Simulation summary

1. M-phase (P21/c) Hf₀.₅Zr₀.₅O₂ (010) film with 6 layers of metal ions and vacuum on both sides, Hf and Zr planes interleaved one by one, +3% applied biaxial strain, both faces bare: HSE06 on r2SCAN+rVV10 geometries (remark: not checked against measurements; the k-mesh can miss a band edge) ionisation energy (mean of both faces) 8.68 eV, electron affinity referenced to the mean vacuum level of the two surfaces 3.69 eV
2. a free-standing (101) film of 6 cation layers cut from tetragonal (P42/nmc) ZrO2, indexed on a 3.6 × 3.6 × 5.2 Å cell, bare, doped with 2 Ga for Zr and 1 O vacancy per 45 Å² cell, dopants in the second cation layer: r2SCAN+rVV10 (remark: not checked against measurements; the k-mesh can miss a band edge) ionization energy of the surface near the dopants 6.94 eV, VBM depth below the far-side vacuum level 7.15 eV, EA (surface nearest the dopants) 2.78 eV, E_vac − E_CBM at the far surface 2.98 eV, theoretical electronic band gap (counting any surface states) 4.17 eV
3. free-standing (110) slab of tetragonal (P42/nmc) ZrO₂ with 2 cation layers, 3.6 × 3.6 × 5.2 Å cell setting, bare surfaces, lateral lattice parameters relaxed, areas from the unrelaxed slab: one-shot HSE06 on r2SCAN+rVV10 orbitals and geometries (remark: not checked against measurements; the film left that phase as it relaxed, and what it became depends on the search; the k-mesh can miss a band edge) ionisation energy (mean of both faces) 9.36 eV, electron affinity referenced to the mean vacuum level of the two surfaces 3.03 eV, theoretical electronic band gap (counting any surface states) 6.33 eV
4. free-standing (110) slab of tetragonal (P42/nmc) HfO₂ with 8 cation layers, 3.6 × 3.6 × 5.2 Å cell setting, bare surfaces, lateral lattice parameters relaxed, areas from the unrelaxed slab: one-shot HSE06 on r2SCAN+rVV10 orbitals and geometries (remark: this method missed its lab check; the k-mesh can miss a band edge) IE from the bulk valence band edge (higher-E_vac face) 9.12 eV, depth of the bulk valence band maximum below the lower of the two surface vacuum levels 9.04 eV
5. freestanding anatase-phase (I41/amd) TiO₂ nanosheet with (101) faces and 6 cation layers, unpassivated slab, 2×1 in-plane supercell, 1 Zr in place of Ti per 39 Å², dopants in the second cation plane: one-shot HSE06 on r2SCAN+rVV10 orbitals and geometries (remark: not checked against measurements; the k-mesh can miss a band edge) ionization energy of the surface near the dopants 8.46 eV, VBM depth below the far-side vacuum level 8.38 eV
6. free-standing (110)-cut membrane of rutile-structured TiO₂ (P42/mnm) comprising 6 cationic layers, (2×1) surface supercell, unpassivated, 1 Al_Ti + 1 F_O per 38 Å², dopants in the subsurface (second) cation layer: r2SCAN+rVV10 (remark: not checked against measurements; the k-mesh can miss a band edge) ionization energy of the surface near the dopants 7.47 eV, VBM depth below the far-side vacuum level 7.57 eV, EA (surface nearest the dopants) 5.20 eV, E_vac − E_CBM at the far surface 5.29 eV, theoretical electronic band gap (counting any surface states) 2.27 eV
7. (0001) slab in vacuum with 7 cation layers cleaved from bulk wurtzite GaN (space group P6_3mc), 2×2 surface cell, positive face with 3 OH⁻ added, negative face with 3 H⁺ added, 1 In replacing Ga per 35 Å² cell, located in the negative face's outermost cation layer: one-shot HSE06 on r2SCAN+rVV10 orbitals and geometries (remark: not checked against measurements; sensitive to the arrangement of H; the k-mesh can miss a band edge) IP of the P+ surface 5.69 eV, IP on the negative side of the polarization 4.70 eV, χ (P⁺ surface) 2.70 eV, Eea (negatively polarised face) 1.72 eV, theoretical electronic band gap (counting any surface states) 2.99 eV
8. a free-standing (0001) film of 4 cation layers cut from hexagonal (P-3m1) La2O3, indexed on a 3.9 × 3.9 × 6.1 Å cell, 2×2 cell, with 1 NH3 taken up on each face per 53 Å² cell: one-shot HSE06 on r2SCAN+rVV10 orbitals and geometries (remark: not checked against measurements; sensitive to the arrangement of H; the k-mesh can miss a band edge) ionisation energy (mean of both faces) 5.36 eV, electron affinity referenced to the mean vacuum level of the two surfaces 0.72 eV, theoretical electronic band gap (counting any surface states) 4.64 eV
9. free-standing (101) slab of tetragonal (P42/nmc) Hf₀.₅Zr₀.₅O₂ with 6 cation layers, indexed on a 3.6 × 3.6 × 5.2 Å cell, Hf and Zr in alternate planes, bare, doped with 1 Ce for Hf per 45 Å² cell, dopants in the middle layers: one-shot HSE06 on r2SCAN+rVV10 orbitals and geometries (remark: not checked against measurements; the k-mesh can miss a band edge) ionisation energy (mean of both faces) 7.89 eV, electron affinity referenced to the mean vacuum level of the two surfaces 3.38 eV, theoretical electronic band gap (counting any surface states) 4.51 eV